DFT results

indium scandium aluminum nitride InSc$_2$Al$_4$N$_7$ [R3m, no. 160], (0001) in-plane biaxial strain of +2% / DFT-r2SCAN / hole mass (harmonic mean over directions) 0.763 m_e / energy relative to the unstrained cell 10.55 meV/atom / mean in-plane stress, positive in tension 6.886 GPa
Zr$_2$HfS$_4$Se$_2$ [Cm, no. 8] / rev-vdW-DF2 / hole mass (harmonic mean over directions) 0.323 m_e
C22H12N2O2S [P-1], at 1 GPa / AK13 (remark: doubtful) / hole mass (harmonic mean over directions) 7.614 m_e
cubic BaSrHf2O6 [Fm-3m] / MS1 (remark: doubtful) / hole mass (harmonic mean over directions) 1.265 m_e
strontium gallium platinum oxide SrGa$_2$PtO$_6$ [R$\bar{3}$, no. 148] / BEEF-vdW / hole mass (harmonic mean over directions) 2.437 m_e / median energy of the optical transitions 6.183 eV
silver aluminum sulfide AgAlS$_2$ [Pna2$_1$, no. 33] / DFT-PBEsol (remark: doubtful) / hole mass (harmonic mean over directions) 0.764 m_e
yttrium tin telluride Y$_2$SnTe$_4$ [Cm, no. 8], at 1.5 GPa / GLLB-SC / hole mass (harmonic mean over directions) 0.649 m_e
LiAgScAlSe$_4$ [Aem2, no. 39] / DFT-r2SCAN (remark: doubtful) / hole mass (harmonic mean over directions) 0.799 m_e
yttrium indium aluminum nitride YIn$_3$AlN$_5$ [R3m, no. 160] / DFT-PBEsol / hole mass (harmonic mean over directions) 0.437 m_e / shear modulus (Hill average) 32.73 GPa / Young's modulus (Hill average) 90.95 GPa / elastic constant C11 209.3 GPa / elastic constant C12 102.5 GPa
Ga2Al4P3Sb3 [Pmm2] / AM05 / hole mass (harmonic mean over directions) 0.189 m_e / energy relative to the P-4m2 order with 22% unlike pairs 0.776 meV/atom
Zn4O3S [I-42m], +1.6% uniaxial strain along [110] / optB88-vdW / hole mass (harmonic mean over directions) 0.408 m_e
Bi$_2$OSe$_2$ [P4/nmm, no. 129], at 2 GPa / r2SCAN+D3(BJ) / hole mass (harmonic mean over directions) 0.171 m_e
Ca2BiSbO6 [C2/m], on the lattice of Ba2BiSbO6 / DFT-PBEsol / hole mass (harmonic mean over directions) 1.428 m_e
rubidium potassium selenide RbKSe$_5$ [Cm, no. 8] / DFT (LDA) / hole mass (harmonic mean over directions) 0.427 m_e
MgCd2HgS4 [P3m1] / PBEsol+D3 / hole mass (harmonic mean over directions) 0.337 m_e
cesium potassium calcium arsenide CsKCa$_2$As$_2$ [P4mm, no. 99] / WC / hole mass (harmonic mean over directions) 0.780 m_e
calcium bismuth iodide Ca$_2$BiI [Imma, no. 74] / DFT-PBEsol (remark: doubtful: the gap is so narrow that the bands may be inverted) / hole mass (harmonic mean over directions) 0.178 m_e
barium indium oxide BaIn$_2$O$_4$ [R$\bar{3}$m, no. 166], cell parameters taken from BaBi$_2$O$_4$ / TASK (remark: doubtful) / hole mass (harmonic mean over directions) 3.798 m_e
C$_{14}$H$_{20}$MnN$_2$S$_{10}$ [P$\bar{1}$, no. 2] / r2SCAN+D3(BJ) / hole mass (harmonic mean over directions) 1.625 m_e / shear modulus (Hill average) 4.92 GPa / Young's modulus (Hill average) 12.86 GPa / largest spin moment on one atom 4.491 μB / Poisson's ratio (Hill average) 0.305
C$_6$H$_{14}$F$_2$N$_2$O$_{10}$Sn$_2$ [P$\bar{1}$, no. 2], at 3 GPa / rVV10 (remark: doubtful) / hole mass (harmonic mean over directions) 2.406 m_e
Ge3Si3N8 [C2] / DFT-HSE06 (remark: doubtful) / hole mass (harmonic mean over directions) 1.386 m_e
C$_{10}$H$_{24}$Cu$_2$N$_4$O$_8$ [P$\bar{1}$, no. 2], at 1 GPa / r2SCAN+D4 (remark: not the ground state; doubtful) / hole mass (harmonic mean over directions) 3.054 m_e
Y2SeO6 [I-42m], -3% biaxial strain in the (110) plane, other dimensions held / DFT (LDA) (remark: doubtful) / hole mass (harmonic mean over directions) 1.737 m_e
KNbO3 [P4mm], +2% biaxial strain in the (110) plane, other dimensions held / GLLB-SC (remark: doubtful) / hole mass (harmonic mean over directions) 1.776 m_e